Computed values

Calculations on an O atom (in C6H15O3Si; bonded to C and Si; one of 2 alike) of reacted Si(OEt)4 (split into C6H15O3Si (on Ir and O) and C2H5O (on Ir)) on Ir(111)-(2×2) with 0.25 ML of O in fcc sites (θ = 0.98 nm⁻²) with r2SCAN on r2SCAN+rVV10 geometries (remark: other products may be lower) yield an initial-state Bader charge of O (no core hole) of -1.39 e, a Bader charge on O in the core-hole state, including the charge of the hole of -0.79 e, a Bader electrons gained by the adsorbate upon core-hole creation (overestimates the charge transfer) of 0.41 and a max–min spread in initial-state O 1s chemical shifts among like atoms of 0.05 eV.
With r2SCAN ΔSCF on r2SCAN+rVV10 geometries, we obtain for a surface Mo atom (bonded to 2 O and 10 Mo, and to Cl of the adsorbate; 1.1 Å below the adsorbate-free surface's top heavy atom; one of 2 alike) beside reacted Si2Cl6 (split into Cl4Si2 (on O) and 2 × Cl (on Mo)) on Mo(110), with half a layer of O in threefold hollows (2×1) (coverage 0.89 per nm²) (remark: its lab check passed, but had no case like this; other products may be lower) a Mo 3d5/2 binding energy (referenced to the Fermi level, calibrated to one measured line) of 228.31 eV, a Mo 3d5/2 binding energy shift relative to the substrate peak of 0.41 eV, an initial-state term of ΔEB(Mo 3d5/2) relative to the substrate line of 0.53 eV and a final-state (screening) contribution to the Mo 3d5/2 binding energy shift from the substrate line of -0.12 eV.